DFT results

Compound & Symmetry & Case & Method & Remark & Result \\
\hline
ScAg3Zn2 & P63/mmc & Hf substituting for Sc, 1 in 6 & HSE06 & - & energy of substitution 1.00 eV \\
SrZnO2 & Pnma & (010) surface, 8.3 Å film & r2SCAN+D4 & - & valence band maximum below the vacuum level 4.28 eV \\
ThPtIn & P-62m & (10-10) surface, 19.5 Å film & r²SCAN & - & mean density of states in a window of roughly ±0.2 eV centred on E$_{F}$ 0.584 states/eV per atom \\
ScCo$_{4}$Al$_{3}$ & No. 123 & neutral V$_{Sc}$ center, 32-atom supercell, referenced to the pure elements & r²SCAN & - & defect formation energy 3.51 eV \\
Cu2HgSiS2Se2 & Fmm2 & - & PET-OMAD-S (machine-learned potential) & - & VRH shear modulus G 24.12 GPa; isotropic Young's modulus in the Voigt–Reuss–Hill (VRH) scheme 65.09 GPa; Poisson's ratio (Voigt–Reuss–Hill average) 0.349; polycrystalline P-wave velocity 4.201 km s⁻¹; S-wave velocity of the polycrystalline material 2.022 km s⁻¹; elastic-constant Debye temperature T$_{D}$ 248.0 K \\
BaCaNi (010) surface & No. 11 & 8.3 Å slab & r²SCAN & - & E$_{surf}$ 0.54 J/m² \\
Pd2Zn5 & P4/mbm & (100) surface, 13.1 Å film & PBEsol & - & work function φ 4.46 eV \\
Ti$_{2}$V$_{10}$CrMo$_{3}$ & No. 47 & - & HISS & - & volume 13.7 Å³ per atom \\
Ga$_{3}$AlN$_{3}$P & No. 160 & - & LDA & - & second-order elastic constant C$_{13}$ 76.18 GPa; second-order elastic constant C$_{33}$ 310.8 GPa; second-order elastic constant C$_{44}$ 74.32 GPa; Poisson's ratio (Voigt–Reuss–Hill average) 0.264; calculated Vickers hardness (empirical relation) 13.13 GPa \\
Ca8Sb5P & I-4 & neutral Sb vacancy (site 1 of 2), 28-atom cell, from the pure elements & GAM & doubtful: it includes the strain energy of another functional's geometry & defect formation energy 0.71 eV \\
ZrTeS$_{4}$ & - & neutral Zr$_{Te}$ center in a sheet, 36-atom supercell, referenced to the pure elements & PBEsol & - & defect formation energy -4.83 eV \\
HfZr$_{12}$Zn$_{3}$ & No. 123 & neutral Hf$_{Zr}$ center (site 1 of 5), 32-atom supercell, referenced to the pure elements & HSE06 & doubtful: it includes the strain energy of another functional's geometry & defect formation energy -0.02 eV \\